Calculated properties

crystal  space group  case  theory  remark  Fermi velocity averaged over the Fermi surface [×10⁵ m/s]
Y5Ir2  #15  r2SCAN-relaxed structure, b < c < a  HSE06  -  2.47
Li2Pd  #191  cell and coordinates from the r²SCAN meta-GGA  HSE06  the lattice has imaginary phonons at 295 K in one or more functionals  10.8
ThCr2Si2-type BaNi2As2  -  cell and coordinates from the r²SCAN meta-GGA  LAK  -  4.97
CaPd3O4  #223  cell and coordinates from the r²SCAN meta-GGA  r²SCAN  it has a gap, or nearly one, in some functional, so may be no metal  2.15
half-Heusler MgNiBi  #216  cell and coordinates from the r²SCAN meta-GGA  r2SCAN + SOC  -  6.66
Y2Ni2In  Cmmm  r2SCAN structure, axes c < a < b  r2SCAN + SOC  -  5.50
Ni3B  #62  structure optimized with r2SCAN, axes chosen so that b > a > c  PBEsol  -  2.63
Hf2Ge  #140  cell and coordinates from the r²SCAN meta-GGA  r²SCAN  -  5.67
Ni13Ga9  #12  r2SCAN-relaxed structure, b < c < a  LAK  -  3.28
YRh5  #191  cell and coordinates from the r²SCAN meta-GGA  r2SCAN + SOC  -  4.02
LiSr2Ge3  #58  structure optimized with r2SCAN, axes chosen so that b > a > c  r²SCAN  -  5.58
A15 V3Sb  Pm-3n  r2SCAN structure  HSE06  this method found a gap on its coarse mesh, which may be false  3.36